Simulation summary

Q: What does PET-OMAD-S (machine-learned potential) give for triclinic Sr2Al2Si2P5N (space group P1, #1) (remark: doubtful: the cell and its end members may not have kept one structure)?
A: The E_mix (ref. SrAlSiN3 and SrAlSiP3, both P21) is 29.65 meV per atom.